DFT-HSE06 predicts that the Be–Be complex (BeB–BeB) in zinc-blende boron nitride (charge -1, spin 1/2, about C2v symmetry, nucleus: B with 4 N at 1.49 to 1.58 Å, 1.49 Å from the atom with the most spin, mean of 2 alike) has a quadrupole coupling eQVzz/h of ¹¹B of -0.57 MHz, a field-gradient asymmetry η of 0.04, a net spin on the atom (in its Voronoi cell) of -0.007 electrons, a net s spin on the atom (in its PAW sphere) of -0.003 electrons and a net p spin on the atom (in its PAW sphere) of -0.011 electrons.